First-principles data

MnNi$_2$ (I4/mmm, No. 139) (compare: mixture) was studied in GGA-PBEsol, where its electronic band gap from the PBE functional revised for solids (PBEsol) equals 0.00 eV.

In experiments on SiO2 (phase not stated), the band gap is 9.0 eV (300 K). Within GGA-PBEsol, SiO$_2$ (I$\bar{4}$2d, No. 122) (compare: structure) is found to have an electronic band gap from the PBE functional revised for solids (PBEsol) of 5.03 eV.